DFT results

r2SCAN+rVV10 gives BaAu2InSe4 (space group I222) an abs. cross section per particle volume (small sphere in water, 400–700 nm) of 6.8 μm²/μm³ and an abs. cross section per particle volume (small sphere in water, 700–1350 nm) of 6.4 μm²/μm³. r2SCAN gives KHg2F7 (space group Cmmm) a Hg-5d N(E_F) per eV per Hg atom of 0.43 and a F-2p N(E_F) per eV per F atom of 0.25. r2SCAN gives Mg54Ag17 (space group Immm, No. 71) a distance between the nearest magnesium and silver atoms of 2.62 angstrom. r2SCAN predicts that MnCo3 (space group P4/mmm, No. 123) has a nearest-neighbour Co–Co distance of 2.42 angstrom and a distance between the nearest manganese and cobalt atoms of 2.52 angstrom.